Computed values

crystal; space group; case; functional; result
InTaO4; Cmmm; -1% uniaxial strain along [100]; PET-OMat-S (machine-learned potential); "E_strain 1.581 meV per atom; uniaxial tensile stress (negative in compression) -3.976 GPa"
vacancy-ordered double perovskite Rb2SnBr6; -; under biaxial strain of +2.25% in the (001) plane; r2SCAN; "E_strain 1.692 meV per atom; average of the two in-plane principal stresses (tension taken as positive) 0.351 GPa"
PbCl2; P2_1/m; under biaxial strain of +1.5% in the (100) plane; r2SCAN; "E_strain 1.312 meV per atom; average of the two in-plane principal stresses (tension taken as positive) 0.451 GPa"
BaLaAgS3; Cmcm; ε_[001] = -1.5%, uniaxial; r2SCAN+SOC; "E_strain 1.414 meV per atom; uniaxial tensile stress (negative in compression) -1.153 GPa"
GeSi5; I-4m2; ε_[110] = -1%, uniaxial; PBEsol; "E_strain 0.757 meV per atom; uniaxial tensile stress (negative in compression) -1.155 GPa"
4H-SnS2; P63mc; +2.25% shear strain between [1-100] and [0001]; rev-vdW-DF2; "E_strain 0.368 meV per atom; shear stress 0.226 GPa"
gahnite (ZnAl2O4); -; (001) biaxial strain, ε∥ = -1.5%, ε⊥ = 0; PET-MAD-S 1.6 (machine-learned potential); "E_strain 5.991 meV per atom; average of the two in-plane principal stresses (tension taken as positive) -7.007 GPa"
MgZnO2; Pmmn; +3% biaxial strain in the (100) plane; r2SCAN; "E_strain 18.44 meV per atom; average of the two in-plane principal stresses (tension taken as positive) 10.18 GPa"